First-principles data

Co2NiZnN (#123) / r²SCAN / on-site magnetic moment m_Co 1.34 μB / on-site magnetic moment m_Ni 0.32 μB / on-site magnetic moment m_Zn -0.05 μB / on-site magnetic moment m_N 0.13 μB
BaAg2SiTeS3 (#1) / r2SCAN+rVV10 / single-crystal elastic constant C11 65.7 GPa / single-crystal elastic constant C12 32.6 GPa / single-crystal elastic constant C13 36.0 GPa / single-crystal elastic constant C22 49.3 GPa / single-crystal elastic constant C23 21.7 GPa / single-crystal elastic constant C33 73.0 GPa
Hf2AuAl2 (C2/m) / r²SCAN / calculated band gap Eg 0.00 eV
HoNbO4 (C2/c) / r²SCAN / single-crystal elastic constant C46 -0.9 GPa